## Hf2Ta4C5 [C2/m], B substituting for C (next to 6 Hf), 1 in 15
BEEF-vdW results
density of states within about 0.4 eV of the Fermi level: 0.355 states/eV per atom

## La3 S1 Se2 [P-3m1, no. 164]
DFT (LDA) results
density of states within about 0.4 eV of the Fermi level: 0.634 states/eV per atom

## Ni5S7O [Cm]
DFT-PBEsol results
density of states within about 0.4 eV of the Fermi level: 0.595 states/eV per atom

## Ir6 Ti6 Y1 Zr5 [P-1, no. 2], large pair separation
DFT-PBEsol results
density of states within about 0.4 eV of the Fermi level: 0.812 states/eV per atom